With PBEsol, we obtain for Mg₄Pb (space group P3̄m1) a bulk elastic modulus of 40 GPa.

With MS0, we obtain for Al₅NbPtRu₅ (space group I4̄m2) an E_f of -0.9 eV per atom.

Calculations on Bi₂CdCsMgNa (space group Pmm2) with PBEsol yield an electronic density of states near the Fermi level (within about 0.2 eV) of 0.065 states/eV per atom.

Calculations on FeKO₃ (space group R3̄) with MACE-MPA-0+D3(BJ) (machine-learned potential) yield a lowest zone-center optical phonon frequency (negative if imaginary) of 118.3 cm^-1.

Calculations on IrRhNi2Al4 (space group R-3m) with AM05 yield an E_f of -0.8 eV per atom.

In the lab, unstrained Fe0.25Ni0.75 (Pm-3m) shows an ordered moment of 3.1 μB (single crystal, for Fe, 300 K, atomically ordered, neutron scattering). With PBEsol+SOC, we obtain for L12 FeNi₃ (space group Pm3̄m) ((111) in-plane biaxial strain of +3%) an electronic density of states near the Fermi level (within about 0.2 eV) of 0.777 states/eV per atom, a largest local spin magnetic moment μ_spin of 2.910 μ_B and a largest orbital moment magnitude on any atom of 0.059 μ_B.

Calculations on Ca2TeCl2 (space group P-3m1) with HLE16 yield a calculated smallest direct gap of 3.675 eV.

With MACE-MPA-0 (machine-learned potential), we obtain for Al₂Rh₂Y (space group I4/mmm) an average volume per atom of 18 Å^3/atom.

Calculations on Co₅NiRh₄ (space group P6̄m2) (uniaxially strained by +3% along [112̄0], zero transverse strain) with PBEsol yield an average nearest-neighbour interatomic distance of 2.492 Å, a smallest first-neighbour distance of nickel of 2.453 Å and a maximum first-shell bond length around nickel of 2.665 Å.

With rMS-RPBEl, we obtain for Sb2O2Se (space group Immm) an electronic density of states near the Fermi level (within about 0.2 eV) of 0.069 states/eV per atom.

With r²SCAN, we obtain for monoclinic AgCNS (under uniaxial strain of -3% in the [100] direction) a maximum first-shell bond length around sulfur of 1.638 Å and an avg. transverse strain εT of 1.299 %.

Calculations on C4H12Ag2N4O8Pt (space group P21/c) (at 2 GPa) with r2SCAN+rVV10 yield a calculated band-gap energy of 1.4 eV.

With PBEsol, we obtain for Cd₂Co₃ (space group P4/mmm) an E_f of 0.3 eV per atom.

Calculations on Pt3AgCd2 (space group P4/mmm) with PET-OMAD-S (machine-learned potential) yield an average volume per atom of 16 Å^3/atom.

With PET-OMat-S (machine-learned potential), we obtain for AuSb₂U (space group P4/nmm) (remark: not the ground state) an E_f of -0.3 eV per atom.

Calculations on Ag₃Pt₄Sn (space group I4/mmm) ((110) in-plane biaxial strain of -2.4%) with r²SCAN yield a lattice strain Δd/d0 of the (110) planes of 3.121 %.

With r2SCAN-L, we obtain for Hf8Co3Cu (space group C222) an electronic density of states near the Fermi level (within about 0.4 eV) of 1.075 states/eV per atom.

With HSE06, we obtain for Ba₄O₅Pb (space group I4) a calculated smallest direct gap of 3.805 eV.

Calculations on Pt3Au5 (space group Cmmm) with r²SCAN (remark: doubtful) yield an electronic density of states near the Fermi level (within about 0.2 eV) of 0.447 states/eV per atom.

With SOGGA, we obtain for Cl₈Cs₂KPb₂ (space group P1̄) (remark: doubtful: the average over energy may be far from the value at the Fermi level itself, and can even change the other way) an electronic density of states near the Fermi level (within about 0.4 eV) of 0.297 states/eV per atom.

With vdW-DF2, we obtain for Co₄InNiSe₈ (space group F4̄3m) an average volume per atom of 21 Å^3/atom.

With TM, we obtain for CrMoN₄Nb₂ (space group P6̄m2) a calculated band-gap energy of 0.0 eV.

Calculations on AsGa₂P (space group P4̄m2) (cell parameters taken from In₂PAs) with PBEsol+D3(BJ) (remark: without LO-TO splitting) yield a highest Γ-point phonon frequency of 277 cm^-1.

With PBEsol, we obtain for a 2D form of S₂Sn a hole effective mass (harmonic mean over directions) of 0.448 m_0.

With HSE06, we obtain for KU2Te6 (space group Immm) (+0.75% uniaxial strain along [001]) a magnetic moment per atom of 0.4 μ_B/atom.

Calculations on Mg2SnGeO4 (space group Cm) with LDA yield a hole effective mass (harmonic mean over directions) of 0.668 m_0.

With PBEsol, we obtain for BaI₆SrTl₂ (space group R3) (uniaxially strained by +4.5% along [0001], zero transverse strain) a calculated smallest direct gap of 3.343 eV.

Calculations on Ir₃V₂Zn (space group P4/mmm) (under an applied pressure of 3 GPa) with PBEsol yield an average volume per atom of 13 Å^3/atom.

Calculations on MnPt2Co3 (space group C2/m) (-0.75% uniaxial strain along [010]) with PBEsol yield an average volume per atom of 12 Å^3/atom.

With r2SCAN+D3(BJ), we obtain for H₂OSe (space group Pca2₁) (under an applied pressure of 3 GPa) a hole effective mass (harmonic mean over directions) of 1.483 m_0.

With PBEsol+DMFT, we obtain for CrN₄V₃ (space group R3̄m) a long-time d-shell moment in the paramagnet (maximum over sites) of 2.182 μ_B and a largest instantaneous d-shell moment m_inst of 2.626 μ_B.

Calculations on Mg2Zn5O7 (space group Imm2) with PBEsol yield a lattice constant a of 3.237 Å, a cell parameter along the b axis of 22.58 Å, a c-axis lattice parameter of 4.538 Å, a volumetric mass density of 4.882 g/cm³ and an average nearest-neighbour interatomic distance of 1.970 Å.